Calculated properties

Within CCSD(T)//ωB97X-D3(BJ), the gas-phase ion-pair formation e⁻ + TiF3(NMe2) → TiF2(NMe2)⁺ + F⁻ + e⁻ (remark: not checked against measurements; some of this molecule's thresholds have a large triples correction) is found to have a thermodynamic threshold energy at 0 K of 10.01 eV.
Within ωB97M-V/SMD//B3LYP-D4, the reaction in water in which HO2⁻ retains its O–O bond while cleaving the Ti–O bond of a Ti(OH)3-OTi(OH)3 cluster used to model TiO2 (3 extra explicit H2O, [etchant] = 1 M, incoming ligand coordinates to the metal first) (remark: this method missed its lab check; includes the metal's uptake of water; the metal may hold too few waters; forms with a further bridge, which can be much lower, were left out) is found to have a relative Gibbs energy of TS1 (Ti-O formation, 25 °C, separated reactants taken as zero) of -30.6 kJ mol⁻¹, a relative Gibbs energy of intermediate 1 (bond intact, new group other than H2O on the metal center, 25 °C, separated reactants = 0) of -33.3 kJ mol⁻¹ and a G(TS2) − G(separated reactants) for H transfer at 25 °C of -29.4 kJ mol⁻¹.
one extra H2O molecule (intact or dissociated into two OH groups) in amorphous In-Ga-Zn-O (In:Ga:Zn = 1:2:1) (at a site beside a void where it rests at charge 0 as two hydroxyls, with O bonded to Ga at 1.96 Å, Ga at 1.98 Å, and O bonded to In at 2.22 Å, In at 2.27 Å, In at 2.28 Å) was studied in HSE06 (remark: a learned potential made the glass; not checked against measurements, and a related check on crystals missed; one site in one model; includes a lasting rearrangement of the glass), where its energy difference ΔE (two hydroxyls minus intact molecule) equals -0.76 eV.
a regular As-As bond near the Al2O3/As-terminated In0.5Ga0.5As(001) interface (1.2 Å into the In0.5Ga0.5As from interface 2, the lower As-terminated (001) face of In0.5Ga0.5As against Al2O3, total charge 0, reaction: among the atoms of As-As + HF, a step that breaks As-H, As-As and Al-F and forms As-As, As-H, Al-O, Al-F, O-Al and Al-F) was studied in HSE06 (remark: one path at one site in one model; not checked against measurements), where its initial-state energy on the reaction path, measured from the bare neutral site and isolated HF equals -0.64 eV and its formation energy of the final state from the neutral site and gas-phase HF equals -1.60 eV.